the reaction SiICH3* → SiCH3* + I* on Si-terminated Mo5Si3(110)
functional: RPBE//rev-vdW-DF2
remark: not checked against measurements
ΔE of reaction with adsorbates at infinite separation: -0.58 eV

HCl-induced cleavage of the In-O bond in the In(OH)2(H2O)-OZn(OH)(H2O)2 cluster model of an In, Ga, Zn or Sn oxide (e.g. IGZO or ITO), in aqueous solution, via initial addition of the incoming ligand to the metal, 1 M etchant as a preformed complex, 3 added explicit waters
functional: ωB97M-V/SMD//B3LYP-D4
remark: this method missed its lab check; the change with temperature is unreliable; the metal has fewer neighbors than in many solids, so may react far more easily than its film; the metal may hold too few waters; ωB97M-V's barriers on metals are below measured ones; forms with a further bridge, which can be much lower, were left out
maximum Gibbs energy rise from the reactants or any minimum to a later transition state at 80 °C: 35.1 kJ/mol
per-bond log10 TST rate (rate in s⁻¹) for 1 M preassociated etchant at T = 80 °C: 7.7

antiferrodistortive TiSrO3, Os-for-Ti substitution, net magnetization 2 μB (q = +2), 3 μB (q = +1)
functional: hybrid DFT (HSE06)
remark: the carrier changes its orbital on the way; depends on the cell's size; may include a distortion of the host itself; from an extrapolated curve; such barriers missed their lab check, and real ones can be far lower
E_b,p (classical, CC diagram, q = +1 before capture): 0.05 eV

gaseous VH(NHMe)3, name: hydridotris(methylamido)vanadium
functional: PBE0-D3(BJ)//ωB97X-D3(BJ)
remark: not checked against measurements
vertical ionisation energy (VIE): 7.08 eV
AIE: 6.40 eV
EA_adiab: 0.81 eV
vertical detachment energy (VDE) of the anion: 1.38 eV